Task: estimate the GGA-PBE result for Mn5Ga2C3 [R3m].
Answer: cell length a 2.895 Å and c-axis length 44.12 Å

Task: estimate the PET-OMAD-S (machine-learned potential) result for Sn2ZnS2Se [P3m1].
Answer: volume per atom 28.4 A^3/atom